Computed values

Q: What does r2SCAN with semicore states give for a Zn atom (bonded to 4 O at 1.90 to 2.02 Å) in low-density amorphous structure of InGaZnO4 at 5.24 grams per cubic centimetre (defect-free, quenched sample 7) (remark: such values missed their lab check; a learned potential made the glass)?
A: The ⁶⁷Zn NQCC (C_Q) is 18.9 MHz.